With DFT-LDA, we obtain for lanthanum-doped wurtzite Al₀.₆₇Sc₀.₃₃N (2.08% of cation sites) (zero external stress, single Al₃₁Sc₁₆LaN₄₈ SQS cell, concerted ferroelectric switching via layered hexagonal geometry) (remark: the same calculation in r2SCAN+rVV10 missed its lab check; real films switch at far lower fields) an intrinsic coercive field from the path's steepest slope (forward) of 10.3 MV/cm and an intrinsic coercive field from the path's steepest slope (backward) of 10.4 MV/cm.
With LC-ωPBE-D3(BJ)/SMD//B3LYP-D4, we obtain for the reaction in which HF, acting with the H₃O⁺ cation, splits the Ti–O bond of Ti(OH)₃–OSi(OH)₃ (a cluster model of titanium silicate) in water (reactants plus 3 explicit H2O, preformed etchant complex conc. 1 M, incoming group attaches to the metal first) (remark: this method missed its lab check; includes the metal's uptake of water; the metal may hold too few waters; forms with a further bridge, which can be much lower, were left out) a Gibbs energy of the reactant complex relative to the separated reactants (25 °C) of -9.2 kJ/mol, a Gibbs energy of the first intermediate relative to the separated reactants (with the bond whole and a new group other than water on the metal, 25 °C) of -44.9 kJ/mol, a Gibbs energy of the second transition state relative to the separated reactants (H transfer, 25 °C) of -31.9 kJ/mol, a Gibbs energy of the second intermediate relative to the separated reactants (with the bond whole and a new group other than water on the metal, 25 °C) of -31.5 kJ/mol, a Gibbs energy of the third transition state relative to the separated reactants (Ti-O breaks, 25 °C) of -9.0 kJ/mol and a Gibbs energy of the product complex relative to the separated reactants (25 °C) of -31.9 kJ/mol.
With r2SCAN+rVV10, we obtain for the band of the scissor of NH2 bonded to Ga (mixed with the antisymmetric deformation of NH3 bonded to Ga; the 2nd highest in wavenumber of 4 such; 3 modes per cell) on GaN(0001), with NH2 on three in four of the top Ga atoms and NH3 on the rest (1.0 nm² cell) (remark: the slab has an unscreened polarization field) a harmonic wavenumber of the band's lowest mode of 1604 cm-1 and a harmonic wavenumber of the band's highest mode of 1614 cm-1.
With r2SCAN meta-GGA, we obtain for Ti→Al substitution (Ti in place of Al) at the Σ3 (111)[11̄0] symmetric tilt GB in CsCl-structure IrAl (areal solute density 1/0.62 nm⁻²) (remark: not checked against measurements; the fracture surfaces are metastable) a Rice-Wang change in the work of separation per solute atom (negative if embrittling) (solute at its most stable site on either fracture surface) of 0.16 eV, a change in the work of separation per area (solute at its most stable site on either fracture surface) of 0.04 J/m² and a free-surface segregation energy from a substitutional site in bulk IrAl (negative if bound) (solute at its most stable site on either fracture surface) of -0.79 eV.
Calculations on the aqueous equilibrium [AuCl(H2O)] + Cl⁻ ⇌ [AuCl2]⁻ + H2O with ωB97M-V/SMD//B3LYP-D4 with 12 explicit outer waters (remark: this method missed its lab check; the method's mean absolute error on like measurements is 1.8 log units) yield a log10 of the binding constant at 25 °C of 6.1 and a standard Gibbs energy of reaction at 25 °C of -35.1 kJ/mol.
Calculations on [RhCl₂(H₂O)₄]+ (solvent: water) (geometry: octahedral, multiplicity: 1) with B3LYP-D4/C-PCM with no outer waters yield a bond length from Rh to Cl of 2.315 Å, a shortest bond length from Rh to water of 2.054 Å and a longest bond length from Rh to water of 2.115 Å.
Calculations on a C atom (in CH3Al; bonded to 3 H and Al) of reacted AlMe3 (split into CH3Al (on Co) and 2 × CH3 (on Co)) on uncovered (0001) face of cobalt (coverage 1.19 × 10¹⁴ cm⁻²) with RPBE ΔSCF on r2SCAN+rVV10 geometries (remark: not checked against measurements; other products may be lower; the hole is probably overscreened in this small cell) yield a core-level C 1s binding-energy shift (relative to C bonded to 3 H and Al in gaseous AlMe3, after adding the adsorbate-free surface's work function) of -0.81 eV.
Calculations on gaseous Fe(PF3)3 (name: tris(trifluorophosphine)iron) with ωB97M-V//ωB97X-D3(BJ) yield a change in the cation's energy on relaxing from the neutral's geometry of -1.39 eV.